zinc-blende GaAs in F-43m, Te on As's site next to a vacancy of Ga, charge -1, spin 1/2, about Cs symmetry, nucleus: Ga with 4 As at 2.44 to 2.49 Å, 5.95 Å from the atom with the most spin, mean of 2 alike by DFT-HSE06 (remark: sensitive to the k-mesh; the isotropic part lacks core polarization) -> gallium-69 hyperfine parameter along the principal axis of weakest coupling 24.3 MHz, ⁶⁹Ga A-tensor eigenvalue of intermediate magnitude 24.9 MHz, gallium-69 hyperfine parameter along the principal axis of strongest coupling 42.3 MHz
hydroxylated monoclinic (-111) HfO2 with surface densities of 2.3 × 10¹⁴ cm⁻² terminal OH, 2.3 × 10¹⁴ cm⁻² bridging OH and 2.3 × 10¹⁴ cm⁻² H2O, Al atom (in C2H6Al; bonded to 2 C, and to 2 O of the surface) of the adsorbed product of the step O-H* + AlMe3 → O-AlMe2* + CH4, adsorbed at an areal density of 0.76/nm² by r²SCAN+rVV10 (remark: the product may have lower forms) -> min. Al-C bond distance 1.96 Å, d_max(Al–C) 1.98 Å, shortest Al(adsorbate)–O(surface) bond length 1.81 Å, length of the longest bond from aluminum to surface oxygen 1.85 Å, height above the topmost non-hydrogen atom of the adsorbate-free surface 0.9 Å
amorphous indium zinc oxide with an atomic In:Zn ratio of 1:2, O atom (bonded to 2 In and 2 Zn; 2.59 Å from the defect) at interstitial H (charge +1; as a hydroxyl; nearest metals Zn at 2.3 Å, In at 2.7 Å, Zn at 2.8 Å, In at 2.9 Å and Zn at 3.0 Å) by LAK on r²SCAN geometries (remark: such values missed their lab check; a learned potential made the glass; includes a lasting rearrangement of the glass) -> ¹⁷O QCC (C_Q) -1.34 MHz
a-In–Ga–Zn–O with cation ratio In:Ga:Zn = 1:2:1, O atom (neighbours Ga at 1.92 Å (which has 5 O), Zn at 1.96 Å (4 O), Zn at 2.08 Å (4 O), In at 2.11 Å (6 O)), quenched structure 8 without defects, reorganized into a lower-energy form, spectrum broadened by 1 eV, energy scale aligned using the measured ZnO peak by LAK with a full core hole on r²SCAN geometries (remark: not checked against measurements; a learned potential made the glass) -> σ_peak (O K-edge absorption, 1st of 3 peaks) 1.27 Mb, O K-edge XAS intensity at the top of peak 2 of 3 (as a cross section) 0.76 Mb, O K-edge XANES peak cross-section (peak 3 of 3) 0.39 Mb
amorphous In-Ga-Zn oxide (In:Ga:Zn = 2:1:3), In atom (bonded to 5 O; to 6 O without the defect; 2.47 Å from the defect) at an O vacancy (charge +2; the missing O was bonded to 3 In and 1 Ga; nearest metals In at 2.2 Å, In at 2.3 Å, In at 2.5 Å, Ga at 2.6 Å and Ga at 3.1 Å) by HSE06 on r²SCAN geometries (remark: such values missed their lab check, which had only other elements; a learned potential made the glass) -> C_Q(¹¹⁵In) 126 MHz
hafnium in P6_3/mmc, Rh solute by optB86b-vdW on r²SCAN geometries (remark: the same calculation in r2SCAN missed its lab check) -> activation energy for interstitial diffusion at equilibrium, referenced to the most stable site 1.87 eV
amorphous InGaZnO4 with 6.9 OH/nm², reaction O-Zr(C5H5)(NMe2)2* + H2O → O-Zr(C5H5)(NMe2)(OH)* + HNMe2 (co-reactant's ligand exchange; following O-H* + ZrCp(NMe2)3 → O-Zr(C5H5)(NMe2)2* + HNMe2; the grafted Zr is bonded to two O of the surface), slab model with a 1.16 nm² lateral cell by r²SCAN+rVV10 (remark: one patch of a glass that a learned potential made; the saddle may be that of another motion) -> zero-point energy correction to the activation energy from the adsorbed state -0.05 eV, ZPE contribution to the saddle-point energy relative to the separated reactants 0.07 eV
bare Mo(110), C atom (bonded to 2 C and Co, and to Mo of the surface) of intact adsorbed dicobalt hexacarbonyl tert-butylacetylene, coverage 0.65 per nm² by RPBE ΔSCF on r²SCAN+rVV10 geometries (remark: its lab check passed, but had no case like this; partly dissociated, with a bond stretched by over 18%) -> C 1s binding energy (referenced to the Fermi level, calibrated to one measured line) 283.46 eV
beryllium oxide in P6_3mc, wurtzite phase, under uniaxial tensile stress in the [0001] direction by DFT-r2SCAN -> strain energy at 1% tensile strain 1.0 meV per atom, strain energy at 2.5% tensile strain 6.0 meV per atom, strain energy at 5% tensile strain 23.0 meV per atom, strain energy at 7.5% tensile strain 49.1 meV per atom, strain energy at 8.8% tensile strain 64.5 meV per atom, strain energy at 10% tensile strain 80.8 meV per atom
RuTi in Pm-3m, Ta at the Ru position by RPBE on r²SCAN geometries (remark: not checked against measurements) -> Ta impurity formation energy, referenced to bulk Ta and bulk Ru 1.85 eV
C in Fd-3m, Li on C's site, charge +1, spin 1, about C3v symmetry, nucleus: Li with 10 C at 1.73 to 2.43 Å, part of the defect, 1.73 Å from the atom with the most spin by DFT-HSE06 (remark: may be spin-contaminated) -> d-projected spin magnetization within the atom's PAW sphere 0.002 electrons
low-cristobalite SiO2 (101) facet terminated by single silanols at 4.9/nm², O atom (in C3NiO3; bonded to C; one of 3 alike) of the adsorbed product of the step Ni(CO)4 → Ni(CO)3* + CO, adsorbed at an areal density of 0.61/nm² by HSE06 ΔSCF on r²SCAN+rVV10 geometries (remark: not checked against measurements; the product may have lower forms) -> O 1s BE shift (reference: O attached to C in Ni(CO)4 vapor) -1.06 eV
clean W(110), C atom (in C2H4; bonded to 2 H and C, and to 3 W of the surface) of the adsorbed product of the step Et* → CH2=CH2* + H* (earlier: Et is adsorbed alone), adsorbed at an areal density of 0.88/nm² by r²SCAN ΔSCF on r²SCAN+rVV10 geometries (remark: not checked against measurements; the product may have lower forms) -> C 1s CLS (reference: C bonded to 3 H and C in C2H6 gas, adsorbate-free surface WF added) -1.23 eV, carbon 1s binding energy shift excluding final-state relaxation (measured from C with 3 H and one C as bonded neighbours in C2H6 vapour, aligned to the vacuum level by adding the adsorbate-free work function) 2.72 eV, final-state part of ΔBE(C 1s) vs. C bonded to 3 H and C in C2H6(g) (work function Φ of the adsorbate-free surface added) -3.95 eV
ruthenium aluminide in Pm-3m, Si randomly substituted for Al, defect-to-lattice-site ratio 6.1:100, corresponding to 12% of the aluminum positions by DFT-PBEsol -> g(EF), electronic density of states per atom at the Fermi level 0.73 states/(eV atom)
amorphous Ga-Zn oxide (Ga:Zn = 1:5), Zn atom (neighbours O at 1.75 and 1.76 Å; nearest metal Zn at 2.78 Å; 2.42 Å from the defect) at an O vacancy (charge +2; the missing O was bonded to 4 Zn; nearest metals Zn at 2.3 Å, Zn at 2.4 Å, Zn at 2.6 Å, Zn at 3.3 Å and Zn at 3.4 Å) by DFT-r2SCAN (remark: such values missed their lab check; a learned potential made the glass) -> C_Q (e²qQ/h) of ⁶⁷Zn -63.3 MHz, quadrupolar asymmetry parameter ηQ 0.10
Ru substituting for Co at the coincidence interface of Si-terminated CoSi2(111) with Ru(0001), one solute atom per 0.86 nm², matched at 7:13 surface cells, rotated by 5.2°, Ru strained by 2% and 2% by DFT-r2SCAN (remark: not checked against measurements; an idealized interface, with no sites tried inside the Ru; the conductor would break within itself first) -> ΔEFS of a substitutional solute, bulk CoSi2 site to CoSi2 fracture surface (negative if bound) -0.52 eV
zinc-blende gallium phosphide, Au at the Ga position, charge -1, spin 1/2, about Cs symmetry, nucleus: P with 4 Ga at 2.35 to 2.37 Å, 3.84 Å from the atom with the most spin by DFT-HSE06 (remark: the isotropic part lacks core polarization) -> isotropic hfcc a(³¹P) 21.9 MHz, ³¹P anisotropic hyperfine coupling constant b (A∥ = a + 2b) 7.35 MHz
N on O's site near the interface of amorphous Al2O3 on amorphous InGaZnO4, 0.4 Å into the amorphous Al2O3 from interface 2, at a site bonded to 2 Al + 2 In by DFT-HSE06 (remark: one site in one model; includes a wider rearrangement of the stack; an unsure charge correction; this method missed its lab check) -> +4/+2 CTL referenced to the VBM of amorphous Al2O3 1.74 eV, conduction band minimum of amorphous Al2O3 minus the (+4/+2) charge transition level 3.70 eV
product complex (PC) of the gas-phase silylation reaction Mo(N(CH3)2)4 + SiH2Cl2 → Mo(N(CH3)2)3(SiHCl2) + HN(CH3)2, 2S+1 = 1 by PBE0-D3(BJ)//ωB97X-D3(BJ) (remark: not checked against measurements) -> H − H(separated reactants) at 298 K -23.7 kJ mol⁻¹
nickel monoaluminide in Pm-3m, I interstitial, preferred site: substitutional I_Al with an Al_Ni antisite and an off-lattice Ni, nearest neighbours of I: 9 Ni, 6 Al by DFT-r2SCAN -> closest I-Ni contact 2.58 Å, closest I-Al contact 2.89 Å, distance from I to the nearest ideal Al lattice site (vacant) 0.07 Å, distance from I to the nearest Ni vacancy 2.4 Å
m-HfO2(010) between Pt(111) electrodes, Pt atom (bonded to 1 H at 1.76 Å and 9 Pt at 2.73 to 2.86 Å; bonded to the added H; 2.0 Å into the electrode from the electrode's outer plane) at interstitial H (3.8 Å into the electrode from the electrode's outer plane) in a stack by DFT-r2SCAN (remark: one small model of the interface; a lower structure may be missing) -> Bader partial charge q of platinum (ground state) 0.01 e
wurtzite GaN alloyed with Li and Nb at 4.17% and 4.17% of the cation sites, respectively, σ = 0, Ga44Li2Nb2N48 SQS (one configuration), lowest path found for P reversal of 48 f.u., no constraint on the path by r²SCAN+rVV10 (remark: not checked against measurements) -> polarization switching barrier 111.6 meV per formula unit
CH3CH2O adsorbed on Rh(111) already carrying 3.0 PF3 adsorbates per square nanometre, slab area 1.01 × 10⁻¹⁴ cm² per cell by optB88-vdW//rev-vdW-DF2 (remark: the same calculation in rev-vdW-DF2 missed its lab check on clean surfaces) -> formation energy w.r.t. CH4(g) + H2O(g) + H2(g) 0.97 eV, adsorption energy difference from the bare surface (positive if weaker) -0.13 eV
cubic yttrium oxide in Ia-3, Ge at the Y position neighboring N at the O position, charge +3, spin 1/2, on the Y site with 6 O at a mean 2.28 Å, about C1 symmetry, nucleus: N with 1 O at 1.35 Å, 1 Ge at 1.90 Å and 1 Y at 3.13 Å, part of the defect and with the most spin by r²SCAN on HSE06 geometries -> ¹⁴N quadrupole coupling constant e²qQ/h -4.29 MHz, spin-up minus spin-down electron count in the atom's Voronoi cell 0.711 electrons